DFT results

compound	symmetry	theory	result
AgNb4S8	R3m	r2SCAN+rVV10	average QTAIM charge of Ag 0.41 e; average QTAIM charge of Nb 1.68 e; average QTAIM charge of S -0.89 e
RbPuO$_3$(SeO$_3$)	P1, No. 1	r2SCAN+U	average QTAIM charge of Rb 0.92 e; average QTAIM charge of Pu 2.76 e; average QTAIM charge of Se 2.07 e; average QTAIM charge of O -0.96 e
LaMgPt$_4$Al$_2$ intermetallic	R-3m, No. 166	r²SCAN	average QTAIM charge of La 1.67 e; average QTAIM charge of Mg 1.63 e; average QTAIM charge of Pt -1.83 e; average QTAIM charge of Al 2.02 e
SrPtIn$_4$ intermetallic	Cmcm, No. 63	r²SCAN	average QTAIM charge of Sr 1.35 e; average QTAIM charge of Pt -1.47 e; average QTAIM charge of In 0.03 e
Sr2NiPaO6	C2/m	r2SCAN+U	average QTAIM charge of Sr 1.62 e; average QTAIM charge of Ni 1.48 e; average QTAIM charge of Pa 2.83 e; average QTAIM charge of O -1.26 e
thallium bismuth manganese bromide TlBiMnBr$_6$	P-31c, No. 163	r2SCAN+U+rVV10	average QTAIM charge of Tl 0.72 e; average QTAIM charge of Bi 1.53 e; average QTAIM charge of Mn 1.36 e; average QTAIM charge of Br -0.60 e
ZrBeHg	Cmcm	r²SCAN	average QTAIM charge of Zr 1.31 e; average QTAIM charge of Be 0.39 e; average QTAIM charge of Hg -0.86 e
Ni$_5$(TeO$_3$)$_4$Br$_2$	C2/c, No. 15	r2SCAN+U+rVV10	average QTAIM charge of Ni 1.35 e; average QTAIM charge of Te 2.33 e; average QTAIM charge of Br -0.65 e; average QTAIM charge of O -1.23 e